{"formula": "wurtzite GaN", "sg": "P63mc", "case": "Hg on Ga's site, charge +1, spin 1, about Cs symmetry, nucleus: Ga with 4 N at 1.93 to 1.94 Å, 1.94 Å from the atom with the most spin, mean of 2 alike", "xc": "DD-PBE0 on HSE06 geometries", "remark": "the isotropic part lacks core polarization", "⁶⁹Ga isotropic hyperfine coupling [MHz]": -42.1, "dipolar hyperfine coupling T(⁶⁹Ga) (A∥ = A_iso + 2T) [MHz]": 0.79}
{"formula": "β-Ga2O3", "sg": "#12", "case": "Ti atom occupying a Ga lattice site next to an interstitial H atom (Ti_Ga–H_i), charge +1, spin 1/2, on the Ga site with 6 O at a mean 2.00 Å, about C1 symmetry, nucleus: Ga with 4 O at 1.83 to 1.88 Å, 3.46 Å from the atom with the most spin", "xc": "PBEsol on HSE06 geometries", "remark": "rough, as it's sensitive to the k-mesh; the isotropic part lacks core polarization", "⁶⁹Ga isotropic hyperfine coupling [MHz]": 16.3, "dipolar hyperfine coupling T(⁶⁹Ga) (A∥ = A_iso + 2T) [MHz]": 0.48}